First-principles data

1. CaCo2O4 (space group Pmmn): r2SCAN+U ΔHf -1.88 eV/atom
2. monoclinic Ti2V2O9 (space group C2/c): r2SCAN meta-GGA ΔHf -2.84 eV/atom
3. tetragonal Cu2GaAl3 (space group P-4m2): r2SCAN meta-GGA ΔHf -0.19 eV/atom
4. Al2Si3C2 (space group Imma): r2SCAN meta-GGA ΔHf 0.49 eV/atom
5. orthorhombic TaPtAl (space group Pnma), no spin: HSE06 hybrid DFT ΔHf -0.76 eV/atom
6. orthorhombic RbKHg2Sb2Te5Se (space group Pmn2_1): r2SCANh ΔHf -0.52 eV/atom
7. tetragonal CuAlGe2As4 (space group I-4): r2SCAN meta-GGA ΔHf -0.20 eV/atom
8. monoclinic niobium(IV) oxide (space group P2_1/c): optB86b-vdW ΔHf -2.71 eV/atom [expt.: NbO2 (I41/a): formation enthalpy = -796.2 kJ/mol (298 K)]
9. monoclinic AgTe4 (space group C2): r2SCAN+rVV10 ΔHf 0.00 eV/atom
10. rhombohedral In7HfO12 (space group R-3): r2SCAN meta-GGA ΔHf -2.02 eV/atom
11. monoclinic Ag2NiGeO4 (space group P2/m): r2SCAN+U ΔHf -1.17 eV/atom
12. Hf6CI12 (space group R-3): r2SCAN meta-GGA ΔHf -0.98 eV/atom
13. tetragonal MnCo5Ge2 (space group P4/mmm): r2SCAN meta-GGA ΔHf -0.16 eV/atom
14. orthorhombic AlAsSe3 (space group Cmc2_1): optB88-vdW ΔHf -0.49 eV/atom
15. rhombohedral Sn4Sb2Te (space group R-3m): r2SCAN meta-GGA ΔHf -0.05 eV/atom
16. cubic Cs3AsTe3 (space group P2_13): r2SCAN+rVV10 ΔHf -0.91 eV/atom